Computed values

An O atom (bonded to 1 In and 3 Zn; 3.20 Å from the defect) at an O vacancy holding one H (charge +1; as H on metal; the missing O was bonded to 4 Zn; nearest metals Zn at 1.9 Å, Zn at 2.0 Å, Zn at 2.1 Å, Zn at 2.7 Å and Zn at 3.4 Å) in amorphous indium-zinc oxide (1:3 In:Zn) was studied in r2SCAN (remark: not checked against measurements; a learned potential made the glass; without the cell's charged background, about 0.2 eV higher per unit of positive charge; with the core hole its sign may differ), where its O 1s binding energy shift without final-state effects, relative to the O average in the defect-free film equals 0.17 eV and its initial-state ΔBE(O 1s) vs. the same atom without the defect equals 0.09 eV.
Within r2SCAN+rVV10, a loss peak (mostly the O-H stretch of OH bonded to Hf) in the infrared difference spectrum (after less before, reacting groups only, field normal to the surface, 20 cm-1 line width) of the step O-H* + TiCl4 → O-TiCl3* + HCl on OH-covered monoclinic HfO$_{2}$($\bar{1}$11) (2.3 terminal OH nm⁻², 2.3 bridging OH nm⁻²) (simulation cell of 1.3 nm²) (remark: not checked against measurements; the product may have lower forms) is found to have a decrease in IR intensity per cell (single-line equivalent, matched by peak height) of 13 km/mol.
Within PW6B95-D3(BJ)//ωB97X-D3(BJ), the gas-phase reaction Rh(EtCp)(CO)2 + CH$_{3}$ ⟶ Rh(cyclo[C(CH$_{2}$CH$_{2}$)CHCHCHCH])(CO)$_{2}$ + CH$_{4}$, an abstraction (remark: the same calculation in ωB97M-V missed its lab check on activation energies) is found to have a Δ‡H at 298 K (doublet PES, referenced to separated reactants) of 43.9 kJ/mol.
Within r2SCAN, intermetallic Al$_{3}$Sc (Pm$\bar{3}$m, no. 221) (L1₂ structure, superimposed hydrostatic pressure of 8 GPa, [111] tension, other stresses relaxed, stress and strain relative to the pressurized cell) is found to have a ρv² of the slowest elastic wave at 17.5% elongation of 12.1 GPa.
Within r2SCAN+rVV10, the band of the bend of NH bonded to two Si (mixed with the torsion of OH bonded to Si; the lower in wavenumber of 2 such; 2 modes per cell) at the reacting site before the step O-H* + HfCl4 → O-HfCl3* + HCl on (0001) face of beta-Si$_{3}$N$_{4}$ carrying 6.0 OH sites and 6.0 NH sites per nm² (simulation cell of 1.5 nm²) (remark: not checked against measurements) is found to have a per-cell infrared absorption intensity for light polarized normal to the surface of 5.4 km/mol.
Be on Ga's site next to Be on Ga's site in wurtzite GaN (P63mc) (charge -1, spin 1/2, about Cs symmetry, nucleus: Ga with 4 N at 1.95 Å, 5.13 Å from the atom with the most spin) was studied in r2SCAN on HSE06 geometries, where its ⁶⁹Ga nuclear quadrupole coupling eQV_zz/h equals -3.85 MHz and its atomic spin population (Voronoi partitioning) equals 0.002 electrons.
Within ωB97M-V//ωB97X-D3(BJ), the gas-phase dissociation NbCl4(OiPr) → NbCl4 + OiPr (remark: not checked against measurements) is found to have a bond strength (BDE, 0 K) of 3.26 eV.
Within r2SCAN+rVV10, the reaction Si-CH3 + H2S → Si-SH + CH4 of one molecule with one Si-CH3 bond in organosilicate glass (SiCOH) with one methyl group to each Si (modelled as Si22C22O33H66) (at one 1.84 Å bond picked as typical, with the attacked Si bonded to O at 1.62, O at 1.63, O at 1.63 and C at 1.84 Å, and the leaving C to 3 H and 1 Si at angles of 111°, 111° and 111° to the bond, with the molecule beside it, before it reacts) (remark: the glass is a bond-switching model) is found to have a Bader charge on Si at the site of attack of 3.16 e, a Bader charge on the leaving C atom of -0.72 e, a Bader charge of the sulfur from the molecule of 0.02 e and a Bader charge of the transferred hydrogen of 0.03 e.
Within r2SCAN+rVV10, a surface O atom (bonded to O and 4 La; 2.3 Å below the adsorbate-free surface's top heavy atom) beside reacted XeF2 (split into Xe (on La) and 2 × F (on La)) on bare hexagonal La2O3(0001) (coverage 0.83 per nm²) (remark: other products may be lower) is found to have an O–O bond length of 1.46 Å, a d$_{min}$(O–La) of 2.50 Å and an O-La bond length (max) of 3.00 Å.
The reaction Si-O + HF → Si-F + H-O of one molecule with one Si-O bond in amorphous Na$_{2}$Si$_{2}$O$_{5}$ network (single typical site: bond length 1.61 Å, Si under attack with 4 O neighbors, departing O with 2 Si neighbors and a bond angle of 162°) was studied in PBE0-D3(BJ) on r2SCAN+rVV10 geometries (remark: not checked against measurements; a learned potential made the glass; other bonds change too; the search is unsure in glasses with a metal), where its encounter complex energy relative to the infinitely separated molecule and glass equals -0.04 eV.
Within PBEsol on r2SCAN geometries, Sn on Ta's site in amorphous Ni50Ta50 (mean over sites) (remark: not checked against measurements; a learned potential made the glass; only 2 sites gave a value) is found to have an E$_{f}$ of the substitutional defect relative to bulk Sn and bulk Ta of 0.04 eV.
Within binary-encounter-Bethe (BEB) theory on G0W0 levels//ωB97X-D3(BJ), gaseous MoCl4(NH2) (name: amidotetrachloromolybdenum) (remark: not checked against measurements) is found to have a peak electron-impact TICS of 21.6 Å² and an electron energy at the ionization cross section maximum of 70 eV.
A defect pair of a Si-for-Al substitution and an Y-for-Al substitution in 2H-AlN (charge 0, spin 1/2, about C1 symmetry, nucleus: N with 1 Si at 1.82 Å and 3 Al at 1.90 to 1.93 Å, 1.82 Å from the atom with the most spin) was studied in DD-PBE0 on HSE06 geometries, where its isotropic part of the nitrogen-14 hyperfine tensor equals 33.8 MHz, its dipolar hyperfine coupling T of ¹⁴N (A∥ = A$_{iso}$ + 2T) equals 1.68 MHz, its ¹⁴N quadrupole coupling constant e²qQ/h equals 1.03 MHz and its atomic spin population (Voronoi partitioning) equals 0.062 electrons.
Within optB88-vdW//rev-vdW-DF2, an adlayer of dmap on Al/Cu-terminated η2-CuAl(001) (axes b < c < a) (1.48 nm² cell, dmap: 1-dimethylamino-2-propoxide) (remark: not checked against measurements; lies above a mixture of thinner and denser layers in rev-vdW-DF2) is found to have a ⟨ΔE$_{f}$⟩ per adsorbate at 3.4 nm⁻² vs. CH$_{4}$(g), H$_{2}$O(g), NH$_{3}$(g), H$_{2}$(g) of 2.58 eV.
the conversion of adsorbed CpIr(cod) plus adsorbed O into adsorbed CpIr(cyclo[CCH$_{2}$CH$_{2}$CHCHCH$_{2}$CH$_{2}$CH]) plus adsorbed OH on iridium (100) (cod: 1,5-cyclooctadiene) was studied in harmonic transition-state theory on RPBE//rev-vdW-DF2 (remark: an adsorbate's ring lies on the surface, and has nearly left its metal; a lower path, on which other bonds change too, may exist; a much lower path may exist), where its log10 of the site-normalized backward rate constant in s⁻¹ at unit coverages, 300 °C equals -19.4.
Within transition-state theory on PBEsol with r2SCAN+rVV10's prefactor, an Os monomer on bare MgO(100) (remark: the same calculation in r2SCAN+rVV10 missed its lab check on barriers; assumes that the spin changes freely along the path; functionals disagree on its spin) is found to have a k$_{hop}$ per path along the easiest direction (T = 25 °C) of 8.9 s⁻¹, a k$_{hop}$ per path along the easiest direction (T = 100 °C) of 1400 s⁻¹, a k$_{hop}$ per path along the easiest direction (T = 250 °C) of 430000 s⁻¹ and a k$_{hop}$ per path along the easiest direction (T = 400 °C) of 1e+07 s⁻¹.
A defect pair of a Sn-for-Si substitution and H in an interstitial position in α-quartz O$_{2}$Si (overall spin moment 1 μB when the defect charge is 0, 0 μB when it is -1) was studied in r2SCAN (remark: it has rearranged away from the named sites; the carrier changes its orbital on the way; such barriers missed their lab check, and real ones can be far lower), where its classical thermal barrier for electron capture from the 1D configuration-coordinate model, starting charge state 0 equals 0.83 eV, its activation barrier for capture of an electron at charge 0, Marcus model equals 0.34 eV and its ΔE$_{b}$ for h⁺ capture (Marcus), initial charge state -1 equals 0.64 eV.
a freestanding (010)-oriented Hf$_{0.5}$Zr$_{0.5}$O$_{2}$ thin film 6 cation layers thick, cut from the ferroelectric orthorhombic Pca2_1 phase (polar axis c, Hf and Zr in alternate planes, 2×1 cell, bare, doped with 1 Ge for Hf per 53 Å² cell, dopants in the outermost cation layer) was studied in r2SCAN+rVV10 (remark: not checked against measurements), where its mean Δ bond vector, doped vs undoped, in cation layer 1 from the dopant-side face equals 0.16 Å, its mean Δ bond vector, doped vs undoped, in cation layer 2 from the dopant-side face equals 0.13 Å, its mean Δ bond vector, doped vs undoped, in cation layer 3 from the dopant-side face equals 0.03 Å, its mean Δ bond vector, doped vs undoped, in cation layer 4 from the dopant-side face equals 0.01 Å, its mean Δ bond vector, doped vs undoped, in cation layer 5 from the dopant-side face equals 0.00 Å and its mean Δ bond vector, doped vs undoped, in cation layer 6 from the dopant-side face equals 0.00 Å.
Within r2SCAN, an O atom (bonded to 3 In and 1 Zn; 2.85 Å from the defect) at an O vacancy (charge +2; the missing O was bonded to 3 In and 1 Zn; nearest metals In at 2.0 Å, Zn at 2.2 Å, In at 2.2 Å, In at 2.9 Å and Zn at 3.1 Å) in amorphous In-Ga-Zn-O (In:Ga:Zn = 10:1:1) (remark: not checked against measurements; a learned potential made the glass; includes a lasting rearrangement of the glass; without the cell's charged background, about 0.2 eV higher per unit of positive charge; with the core hole its sign may differ) is found to have an O 1s binding energy shift without final-state effects, relative to the O average in the defect-free film of 0.48 eV and an initial-state ΔBE(O 1s) vs. the same atom without the defect of 0.20 eV.
Within PBEsol on HSE06 geometries, Au in an interstitial position in 4H-CSi (4H polytype, charge +2, spin 1/2, about Cs symmetry, nucleus: Si with 4 C at 1.83 to 1.90 Å, 1.83 Å from the atom with the most spin) (remark: the isotropic part lacks core polarization) is found to have an A$_{iso}$(²⁹Si) of 13.5 MHz and a ²⁹Si anisotropic HFCC A$_{aniso}$ (A∥ = A$_{iso}$ + 2A_aniso) of -0.15 MHz.
The etch step (*Ge)2(*GeH)GeBr + HBr(g) → (*Ge)2GeBr2 + *GeH2 (HBr breaking the Ge-Ge dimer bond) on (100) germanium with a 2×1 dimer reconstruction and every dimer atom singly H-terminated (in-plane cell area of 1.28 nm²) was studied in rev-vdW-DF2//r2SCAN+rVV10 (remark: not checked against measurements), where its adsorption energy of the pre-reaction complex (negative if exothermic) equals -0.27 eV, its reaction energy ΔE$_{r}$ (product relative to isolated reactants) equals -0.07 eV and its reaction energy from separated reactants to product at the most favorable site found equals -0.43 eV.
Within HSE06, V_O–2H complex near the interface of a-Al$_{2}$O$_{3}$ on a-SiO$_{2}$ (at a depth of 5.2 Å in amorphous Al$_{2}$O$_{3}$ from interface 1) (remark: one site in one model; one charge is only metastable; the passivant doesn't stay bonded at the defect; includes a wider rearrangement of the stack; this method missed its lab check) is found to have a +2/+1 trap level above the valence band edge of amorphous Al$_{2}$O$_{3}$ of 6.86 eV.
the gas-phase protolysis AlH(CH3)Cl + HCl → AlHCl2 + CH4 was studied in ωB97X-D3(BJ), where its singlet TS entropy relative to isolated reactants (T = 298 K, p = 1 bar) equals -144.7 J/(mol K) and its zero-point energy of the singlet transition state relative to the separated reactants equals 2.7 kJ/mol.
Within optB88-vdW//rev-vdW-DF2, HCO* → CH* + O* on Hf/N-terminated HfN(100) (remark: not checked against measurements) is found to have a Δ$_{r}$E for separately adsorbed species of -0.02 eV.
C_O with added H near the a-SiO$_{2}$/a-InGaZnO$_{4}$ interface (at a depth of 1.2 Å in amorphous SiO$_{2}$ from interface 1) was studied in HISS (remark: one site in one model; a nearby site is lower; a lower state of another sort isn't counted; includes a wider rearrangement of the stack; the passivant doesn't stay bonded at the defect; not checked against measurements), where its binding energy with respect to atomic H (positive = exothermic binding), q = +3 → +3 equals 4.11 eV.
The band of the Ge-Cl stretch of Cl bonded to Ge (one mode per cell) at the reacting site before the step Cl* + H* → HCl(g) (at two neighbouring top atoms (Ge-Cl and Ge-H)) on otherwise H-terminated Si(111) (simulation cell of 1.2 nm²) was studied in PBEsol (remark: not checked against measurements; rough, from few k-points), where its IR intensity per cell summed over both in-plane directions equals 0.0 km/mol.
Within rev-vdW-DF2 with spin-orbit coupling, monolayer boron phosphide on a polar monolayer of α-In2Se3-type Ga2Se3 (2×2 on √3×√3 cells, rotated by 30°, the polar layer strained to fit, the polar layer's dipole away from boron phosphide, which lies on its sixfold side) (remark: not checked against measurements) is found to have a valence-band maximum (VBM) referenced to the upper vacuum level, at the zone-folded K point of the supercell of -5.361 eV, a proportion of the valence-band-edge state localised in layer 1 from the bottom of 8 %, a proportion of the valence-band-edge state localised in layer 2 from the bottom of 92 %, a conduction band minimum relative to the vacuum above (at 0.11 of the way from M to K in the supercell's folded zone) of -4.731 eV, a fraction of the CBM probability density in layer 1 from the bottom of 98 % and a fraction of the CBM probability density in layer 2 from the bottom of 2 %.
Within harmonic transition-state theory on RPBE//rev-vdW-DF2, the elementary step CoH(PF$_{3}$)$_{4}$* → Co(PF$_{3}$)$_{4}$* + H* on CoSi(100) (Co/Si termination, Si precoverage 12.8 nm⁻²) (A = 1.56 nm²) (remark: no saddle was found on the path) is found to have a log10 of the site-normalized backward rate constant in s⁻¹ at unit coverages, 300 °C of 3.0 and a log10 of the probability of reaction per surface impingement from the gas at 300 °C of -11.9.
Within r2SCAN-D4/SMD//B3LYP-D4, the SiON wet-etch step in which HF cleaves the Si-O bond of the model cluster Si(OH)$_{3}$-OSi(NH$_{2}$)$_{3}$ in water (3 extra explicit H2O, [etchant] = 1 M, associative pathway) (remark: this method missed its lab check; the change with temperature is unreliable) is found to have a log10 of the reaction rate per bond in 1/s from the Eyring equation at 80 °C with 1 M etchant of 6.2.
A C atom (bonded to 4 Si at 1.86 to 1.91 Å; 2.2 Å from the defect's centre; 3.9 Å into the 4H-SiC from the interface at the Si face (0001) of 4H-SiC) at interstitial H (charge -1; 5.2 Å into the 4H-SiC from the interface at the Si face (0001) of 4H-SiC) in a stack of Al$_{2}$O$_{3}$/4H-SiC(0001) was studied in HSE06 ΔSCF (remark: atoms' shifts narrowly missed their lab check; one small model of the interface), where its ΔE$_{B}$(C 1s) relative to the same atom in the defect-free system equals -0.65 eV.
Within r2SCAN, a self-supporting film (orientation (111), thickness 1.18 nm) of Mo (Im$\bar{3}$m, no. 229) (13 layers of atoms, upper face decorated with ordered fluorine adatoms at an areal density of 5.8 nm⁻²) is found to have a perpendicular offset Δz of F above the highest-lying atom of the film of 1.29 Å and a closest contact distance from adsorbed fluorine to any molybdenum atom of 2.08 Å.
a single Hf adatom at a B step (with a triangular microfacet) of Pt(111) was studied in transition-state theory on r2SCAN+rVV10 with PBEsol's prefactor (remark: this method missed its lab check on barriers; the adatom is metastable, as it's lower once it enters or rearranges the surface; the slab's magnetism may be an artefact; the prefactor is assumed, and may be tenfold off; only a scale, as the barrier is under 3 kT), where its k$_{ex}$,down per path (T = 25 °C) equals 3.2e+11 s⁻¹, its k$_{ex}$,down per path (T = 100 °C) equals 4.7e+11 s⁻¹, its k$_{ex}$,down per path (T = 250 °C) equals 7.3e+11 s⁻¹ and its k$_{ex}$,down per path (T = 400 °C) equals 9.4e+11 s⁻¹.